Calculated properties

Task: estimate the r²SCAN result for Li$_{2}$NbO$_{3}$ (space group P-1, #2).
Answer: C24 22.7 GPa, C25 -8.0 GPa, C26 32.4 GPa, C34 44.6 GPa, C35 -11.6 GPa and C36 19.9 GPa

Q: What does r²SCAN+rVV10 give for CdBiSb (space group P1)?
A: The C56 is 0.9 GPa.